First-principles data

Ga4GeSb2Se (I-4), temperature: 300 | Boltzmann equation in r2SCAN | direction-averaged lattice contribution to the thermal conductivity at 300 K from Boltzmann transport theory at the r2SCAN level: 10.07 W/(m K) | minimum principal component of κ_ph(300 K) from the BTE at the r²SCAN level: 8.91 W/(m K) | κ_L,max/κ_L,min at 300 K (r2SCAN, BTE): 1.20 | mean fractional phonon linewidth at T = 300 K from r²SCAN Boltzmann transport calculations: 0.92 % | off-diagonal share of the lattice thermal conductivity at 300 K from r2SCAN Boltzmann transport: 0.89 %
CdInSbTe (Pca21), temperature: 300 | Boltzmann equation in r2SCAN+rVV10 | direction-averaged lattice contribution to the thermal conductivity at 300 K from Boltzmann transport theory at the r2SCAN level: 3.60 W/(m K) | minimum principal component of κ_ph(300 K) from the BTE at the r²SCAN level: 3.43 W/(m K) | κ_L,max/κ_L,min at 300 K (r2SCAN, BTE): 1.15 | mean fractional phonon linewidth at T = 300 K from r²SCAN Boltzmann transport calculations: 2.00 % | off-diagonal share of the lattice thermal conductivity at 300 K from r2SCAN Boltzmann transport: 3.00 %
Cu2SiTe3 (Cc) | Boltzmann equation in r2SCAN | direction-averaged lattice contribution to the thermal conductivity at 300 K from Boltzmann transport theory at the r2SCAN level: 6.25 W/(m K) | minimum principal component of κ_ph(300 K) from the BTE at the r²SCAN level: 6.12 W/(m K) | κ_L,max/κ_L,min at 300 K (r2SCAN, BTE): 1.06 | mean fractional phonon linewidth at T = 300 K from r²SCAN Boltzmann transport calculations: 1.29 %
GaAl2N3 (Cmc21), temperature: 300 | Boltzmann equation in r2SCAN | direction-averaged lattice contribution to the thermal conductivity at 300 K from Boltzmann transport theory at the r2SCAN level: 111.78 W/(m K) | lowest directional κ_L at 300 K (r2SCAN): 103.86 W/(m K) | ratio of the largest to the smallest principal lattice thermal conductivity at 300 K calculated with r2SCAN: 1.14 | mean relative phonon linewidth at 300 K (r2SCAN): 0.3 % | off-diagonal share of the lattice thermal conductivity at 300 K from r2SCAN Boltzmann transport: 0.17 %
Zn2GaO2N (Cmc21), temperature: 300, grain: 20 | Boltzmann equation in r2SCAN | direction-averaged lattice contribution to the thermal conductivity at 300 K from Boltzmann transport theory at the r2SCAN level: 35.50 W/(m K) | minimum principal component of κ_ph(300 K) from the BTE at the r²SCAN level: 25.82 W/(m K) | κ_L,max/κ_L,min at 300 K (r2SCAN, BTE): 1.60 | mean fractional phonon linewidth at T = 300 K from r²SCAN Boltzmann transport calculations: 0.79 % | off-diagonal share of the lattice thermal conductivity at 300 K from r2SCAN Boltzmann transport: 0.66 % | mean phonon thermal conductivity κ_ph at 300 K and 20 nm grain size calculated with the r2SCAN functional: 7.9 W/(m K)
RhPBr2 (C2/m), temperature: 300 | Boltzmann equation in r2SCAN+rVV10 | direction-averaged lattice contribution to the thermal conductivity at 300 K from Boltzmann transport theory at the r2SCAN level: 7.12 W/(m K) | lattice thermal conductivity along the least conductive direction at 300 K (dispersion-corrected r2SCAN): 1.12 W/(m K) | κ_L,max/κ_L,min at 300 K (r2SCAN, BTE): 10.61 | mean phonon Γ/ω (r2SCAN+vdW, 300 K): 0.9 % | off-diagonal share of the lattice thermal conductivity at 300 K from r2SCAN Boltzmann transport: 1.00 %
CuGaTeS (Cc), temperature: 300 | Boltzmann equation in r2SCAN+rVV10 | direction-averaged lattice contribution to the thermal conductivity at 300 K from Boltzmann transport theory at the r2SCAN level: 8.84 W/(m K) | minimum principal component of κ_ph(300 K) from the BTE at the r²SCAN level: 7.82 W/(m K) | κ_L,max/κ_L,min at 300 K (r2SCAN, BTE): 1.27 | mean fractional phonon linewidth at T = 300 K from r²SCAN Boltzmann transport calculations: 1.67 % | off-diagonal share of the lattice thermal conductivity at 300 K from r2SCAN Boltzmann transport: 0.86 %
Ba2(CN2)F2 (Cmce), temperature: 300 | Boltzmann equation in r2SCAN | direction-averaged lattice contribution to the thermal conductivity at 300 K from Boltzmann transport theory at the r2SCAN level: 2.53 W/(m K) | minimum principal component of κ_ph(300 K) from the BTE at the r²SCAN level: 1.92 W/(m K) | κ_L,max/κ_L,min at 300 K (r2SCAN, BTE): 1.49 | mean fractional phonon linewidth at T = 300 K from r²SCAN Boltzmann transport calculations: 5.63 % | off-diagonal share of the lattice thermal conductivity at 300 K from r2SCAN Boltzmann transport: 10.52 %